{"compound": "monoclinic ordered Ta₀.₅Nb₀.₅OI₃", "space_group": "Cm, #8", "method": "rVV10", "formation energy [eV atom⁻¹]": -1.5}
{"compound": "hexagonal lanthanum nickel silicide La₂Ni₃Si", "space_group": "P6̄m2, #187", "method": "r²SCAN+SOC", "near-Fermi-level density of states (DOS, window half-width ≈ 0.2 eV) [states/eV per atom]": 0.659}
{"compound": "hexagonal K₄Na₂AsBi", "space_group": "P6̄m2, #187", "method": "HSE06", "cell length a [Å]": 5.544, "unit-cell parameter c [Å]": 10.89, "mass density [g/cm³]": 2.786, "mean NN distance [Å]": 3.342}
{"compound": "rhombohedral Rb₂CsAsF₆", "space_group": "R3, #146", "method": "PBEsol", "elastic constant C13 [GPa]": 19.41, "elastic constant C33 [GPa]": 25.35, "elastic constant C44 [GPa]": 12.95, "VRH Poisson's ratio": 0.345, "aggregate compressional wave velocity V_P [km s⁻¹]": 3.019, "S-wave velocity of the polycrystalline material [km s⁻¹]": 1.469}